Calculated properties

K6NbTlAs4 (space group Pnma)
functional: r2SCAN+rVV10
mean Bader basin volume (K): 22.7 Å³
mean Bader basin volume (Nb): 17.4 Å³
mean Bader basin volume (Tl): 39.5 Å³
mean Bader basin volume (As): 43.9 Å³

Mg$_{3}$Cd$_{2}$O$_{6}$H$_{2}$ (space group P$\bar{3}$m1, #164)
functional: HSE06
theoretical band gap: 3.5 eV

Mn$_{12}$O$_{5}$F$_{19}$ (space group P1, #1)
functional: r2SCAN+U
nearest neighbours (Mn–O): 1.84 Å
nearest neighbours (Mn–F): 1.99 Å

Ca3Pb(CO3)4 (space group R32)
functional: r²SCAN
hole mass (in the ab plane): 4.6 m_e
hole mass (along c): 8.4 m_e

Mn$_{5}$Mo$_{2}$SiB$_{2}$ (space group P4/mbm, #127)
functional: r²SCAN
mean Bader basin volume (Mo): 14.3 Å³
mean Bader basin volume (Mn): 10.3 Å³
mean Bader basin volume (Si): 14.4 Å³
mean Bader basin volume (B): 9.1 Å³

AuIrLa$_{2}$ (space group P2$_{1}$/m, #11)
functional: r²SCAN
shear modulus: 19.2 GPa
Young's modulus: 53.0 GPa
Poisson ratio: 0.38
density: 10.6 g/cm³
hydrostatic bulk modulus: 72.0 GPa
universal anisotropy index: 0.86

SnAlSc$_{4}$N (space group Cmcm, #63)
functional: r²SCAN
formation energy: -1.0 eV/atom

Zn$_{2}$CaGe$_{2}$ (space group C2/m, #12)
functional: r²SCAN
reflectance (450 nm): 55 %
reflectance (550 nm): 55 %
reflectance (633 nm): 56 %
reflectance (650 nm): 56 %